Task: estimate the DFT (PBE) result for tin-site arsenic (AsSn) (next to 3 Si and 1 Sn) in SiSn [P3m1, #156] (1 in 12).
Answer: substitutional energy 0.42 eV

Q: What does HSE06@PBE give for a 2D sheet of zinc chloride ZnCl2 [R-3m, #166] (2 layers)?
A: The VBM depth below vacuum is 8.85 eV.